Ti3NiO6 in R3, Co substituting for Ti (site 3 of 3), 1 in 12; DFT-PBE; cell spin magnetic moment 5 μ_B; largest local magnetic moment (spin contribution) 2.097 μ_B
zircon-type YAsO4 in I41/amd, neutral Y_i defect, cell size N_atoms = 36; optB88-vdW; cell spin magnetic moment 0.997 μ_B; largest local magnetic moment (spin contribution) 0.134 μ_B
InTe in P63/mmc, Pb_In defect, -1.2% (0001) epitaxial strain, dopant fraction 1/16; PBE+D3(BJ) (remark: doubtful: the moment doesn't fit the electron count, so bands are partly filled on this k-mesh); cell spin magnetic moment 0.556 μ_B; largest local magnetic moment (spin contribution) 0.060 μ_B
In3AlNP3 in Amm2, neutral V_In defect (next to 2 N and 2 P), cell size N_atoms = 32; r2SCAN+rVV10 (remark: doubtful: the moment doesn't fit the electron count, so bands are partly filled on this k-mesh); cell spin magnetic moment 1.706 μ_B; largest local magnetic moment (spin contribution) 0.663 μ_B
ilmenite-type MgSiO3, Au_Mg defect, 1 out of 14; DFT (LDA); cell spin magnetic moment 1 μ_B; largest local magnetic moment (spin contribution) 0.428 μ_B
KLaC4 in C2, neutral V_La defect, cell size N_atoms = 24; DFT-PBEsol; cell spin magnetic moment 0.999 μ_B; largest local magnetic moment (spin contribution) 0.126 μ_B
YScIn2N4 in R3m, O_N defect (next to 3 In and 3 Sc), 25% O substitution; SCAN (remark: doubtful: the moment doesn't fit the electron count, so bands are partly filled on this k-mesh); cell spin magnetic moment 0.827 μ_B; largest local magnetic moment (spin contribution) 0.240 μ_B
2H-MoS2 in P63/mmc, Re substituting for Mo, 1 in 8; DFT (LDA) (remark: doubtful); cell spin magnetic moment 0.001 μ_B; largest local magnetic moment (spin contribution) 0.000 μ_B
TiSi2O6 in C2, Ga_Ti defect, 1 out of 4; PBE+U; cell spin magnetic moment 0.999 μ_B; largest local magnetic moment (spin contribution) 0.128 μ_B
β-Mn2V2O7 in C2/m, neutral O vacancy (2-fold site), 33-atom cell; DFT-r2SCAN (remark: not the ground state); cell spin magnetic moment 32 μ_B; largest local magnetic moment (spin contribution) 3.901 μ_B
CdB2ZrO6 in R-3, Ge_B defect, 1 out of 8; DFT-PBE; cell spin magnetic moment 1 μ_B; largest local magnetic moment (spin contribution) 0.323 μ_B
AlF3 in Pm-3m, neutral Al vacancy, 32-atom cell; DFT-r2SCAN; cell spin magnetic moment 3 μ_B; largest local magnetic moment (spin contribution) 0.402 μ_B